Computed values

Task: estimate the r²SCAN + one-dimensional multiphonon theory with HSE06 coupling result for interstitial B in monoclinic HfO2 (space group P21/c) (net spin 1 μB at charge +2 and 0 μB at charge +1, in a metastable form at charge +1) (remark: one charge is never the lowest (negative U); the host also self-traps holes; such values missed their lab check badly, and real capture can be far faster).
Answer: direct multiphonon hole capture cross-section at room temperature, charge state +1 1.2e-21 cm²

Task: estimate the DD-r²SCAN + one-dimensional multiphonon theory with HSE06 coupling result for Cl on C's site next to a vacancy of C in 4H-SiC (space group P63mc) (on the quasi-cubic site of C and the quasi-cubic site of C, net spin 0 μB at charge +3 and 1 μB at charge +2, in a metastable form at charge +3) (remark: the repulsion is overstated; such values missed their lab check badly, and real capture can be far faster).
Answer: direct multiphonon hole capture cross-section at room temperature, charge state +2 9.1e-21 cm²

Q: What does r²SCAN + one-dimensional multiphonon theory with HSE06 coupling give for a vacancy of N in beta-Si3N4 (space group P63/m) (on the N site with 3 Si neighbours at a mean 1.74 Å, net spin 1 μB at charge -2 and 0 μB at charge -3) (remark: a lower electronic state was found; the repulsion is overstated; such values missed their lab check badly, and real capture can be far faster)?
A: The direct multiphonon electron capture cross-section at room temperature, charge state -2 is 6.8e-23 cm².